bare W(110), surface W atom (bonded to H and 10 W, and to C of the adsorbate; level with the adsorbate-free surface's top heavy atom; one of 2 alike) beside the adsorbed product of the step NMe2* → NMe* + CH3* (earlier: NMe2 is adsorbed alone), coverage 0.88 per nm²; RPBE ΔSCF on r2SCAN+rVV10 geometries (remark: its lab check passed, but had no case like this; the product may have lower forms); W 4f7/2 BE (vs. E_F, one-point calibration to experiment) 31.24 eV; XPS chemical shift of W 4f7/2 from the substrate component -0.15 eV